Simulation summary

1. cubic Y2O3 (Ia-3), Cu on Y's site, charge +2, spin 1, on the Y site with 6 O at a mean 2.28 Å, about C1 symmetry, nucleus: Y with 6 O at 2.18 to 2.36 Å, 2.27 Å from the atom with the most spin: DD-PBE0 on HSE06 geometries (remark: hardly checked against measurements for such a metal; a lower, rearranged state exists; the isotropic part lacks core polarization) ⁸⁹Y isotropic hyperfine coupling constant 5.36 MHz, A_dip(⁸⁹Y) (A∥ = A_iso + 2A_dip) -1.09 MHz
2. Ge(001)-(2×1):Cl, neutral Al atom on Ge's site, surface cell area 1.28 nm²: r2SCAN+rVV10 (remark: this method missed its lab check) E_seg(9→1), top layer, negative = favourable -0.85 eV, second-layer (first subsurface layer) segregation energy, referenced to the ninth layer, negative if favourable 0.10 eV, segregation energy from layer 9 to layer 3 (between dimer rows), negative if favorable -0.20 eV, energy change on moving the atom from the ninth to the third layer, beneath a dimer row 0.23 eV, E_seg(9→4), inter-row site, negative = favourable -0.08 eV, segregation energy to the 4th atomic layer from the 9th, under a dimer row (negative = energetically favored) 0.12 eV